Pca21-phase HfO$_2$ doped with 6.25% Al and 3.12% Ti (cation-site basis) and containing 1.56% compensating O vacancies (O-site basis), zero stress, one Hf$_{29}$Al$_2$TiO$_{63}$ SQS supercell, best unconstrained minimum-energy path found for switching 32 f.u.; HSE06 on r2SCAN+rVV10 geometries (remark: not checked against measurements; the saddle is unconfirmed); energy barrier to polarisation reversal, ΔE$_b$: 29.6 meV per formula unit
ZrO$_2$:Sr (Pca2₁, 3.12% cation-site substitution, 1.56% of O sites vacant for charge balance), (111) film, biaxial strain ε = +2%, one Zr$_{31}$SrO$_{63}$ quasirandom cell, lowest-lying unconstrained +P to −P path found, 32 f.u.; HSE06 on r2SCAN+rVV10 geometries (remark: not checked against measurements); energy barrier to polarisation reversal, ΔE$_b$: 22.6 meV per formula unit
wurtzite AlN with Mg on 8.33% of the cation sites and O on 8.33% of the anion sites, stress-free, one quasi-random Al44Mg4N44O4 cell, lowest unconstrained path found for polarization reversal in 48 formula units; DFT-PBEsol (remark: not checked against measurements); energy barrier to polarisation reversal, ΔE$_b$: 78.7 meV per formula unit
Pca2₁ ZrO$_2$ with 6.25% Ce on the cation sites, (001) film, -1% biaxial strain, Zr$_{30}$Ce$_2$O$_{64}$ SQS cell, homogeneous polarization switching with polar and spacer layers interchanged; DFT-PBEsol (remark: not checked against measurements); energy barrier to polarisation reversal, ΔE$_b$: 31.0 meV per formula unit; energy difference between the reversed and initial states at fixed dopant positions: 0.0 meV per formula unit; half of the polarisation reversal 2P_s along the c-axis: 54.4 μC cm⁻²
wurtzite GaN with 8.33% Gd on the cation sublattice, Ga$_{44}$Gd$_4$N$_{48}$ SQS (one configuration), (0001) film strained biaxially by +3%, homogeneous +P to -P or reverse switching through the layered hexagonal structure; DFT-r2SCAN (remark: not checked against measurements); energy barrier to polarisation reversal, ΔE$_b$: 383.8 meV per formula unit; energy difference between the reversed and initial states at fixed dopant positions: 0.6 meV per formula unit
ZrO$_2$:Lu (Pca2₁, 12.5% cation-site substitution, 3.12% of O sites vacant for charge balance), zero stress, one Zr$_{28}$Lu$_4$O$_{62}$ SQS supercell, best unconstrained minimum-energy path found for switching 32 f.u.; DFT-PBEsol (remark: not checked against measurements); energy barrier to polarisation reversal, ΔE$_b$: 6.3 meV per formula unit
wurtzite AlN with 4.17% Mg and 4.17% Sn on the cation sublattice, σ = 0, Al$_{44}$Mg$_2$Sn$_2$N$_{48}$ SQS (one configuration), homogeneous P reversal, wurtzite → h-BN-like → inverted wurtzite; r2SCAN+rVV10 (remark: not checked against measurements); energy barrier to polarisation reversal, ΔE$_b$: 227.2 meV per formula unit; energy difference between the reversed and initial states at fixed dopant positions: 2.2 meV per formula unit; half of the polarisation reversal 2P_s along the c-axis: 132.7 μC cm⁻²
wurtzite GaN with 16.7% Mg and 16.7% Ti on the cation sublattice, σ = 0, Ga$_{32}$Mg$_8$Ti$_8$N$_{48}$ SQS (one configuration), homogeneous P reversal, wurtzite → h-BN-like → inverted wurtzite; HSE06 on r2SCAN+rVV10 geometries (remark: not checked against measurements); energy barrier to polarisation reversal, ΔE$_b$: 259.6 meV per formula unit
Pca2₁ Hf$_{0.5}$Zr$_{0.5}$O$_2$ with 6.25% Te on the cation sites, fully relaxed, one Hf$_{15}$Zr$_{15}$Te$_2$O$_{64}$ SQS, uniform shift-across (SA) switching path through Pbcm, O passing through the cation planes; DFT-r2SCAN (remark: not checked against measurements); energy barrier to polarisation reversal, ΔE$_b$: 168.2 meV per formula unit; energy difference between the reversed and initial states at fixed dopant positions: 0.7 meV per formula unit; half of the polarisation reversal 2P_s along the c-axis: 71.8 μC cm⁻²
orthorhombic Pca2₁ ZrO$_2$, film orientation (001), biaxial strain -1%, switching mode uniform, path via tetragonal; RPA@r2SCAN on r2SCAN+rVV10 geometries (remark: not checked against measurements); energy barrier to polarisation reversal, ΔE$_b$: 47.4 meV per formula unit
Hf$_{0.5}$Zr$_{0.5}$O$_2$:Sm (Pca2₁, 6.25% cation-site substitution, 1.56% of O sites vacant for charge balance), fully relaxed, one Hf$_{15}$Zr$_{15}$Sm$_2$O$_{63}$ SQS, uniform shift-across (SA) switching path through Pbcm, O passing through the cation planes; DFT (LDA) (remark: not checked against measurements); energy barrier to polarisation reversal, ΔE$_b$: 139.5 meV per formula unit; energy difference between the reversed and initial states at fixed dopant positions: 3.7 meV per formula unit; half of the polarisation reversal 2P_s along the c-axis: 65.9 μC cm⁻²
wurtzite Al$_{0.75}$Sc$_{0.25}$N with 2.08% B on the cation sublattice, σ = 0, Al$_{35}$Sc$_{12}$BN$_{48}$ SQS (one configuration), homogeneous P reversal, wurtzite → h-BN-like → inverted wurtzite; DFT-r2SCAN (remark: not checked against measurements); energy barrier to polarisation reversal, ΔE$_b$: 128.6 meV per formula unit; energy difference between the reversed and initial states at fixed dopant positions: 1.1 meV per formula unit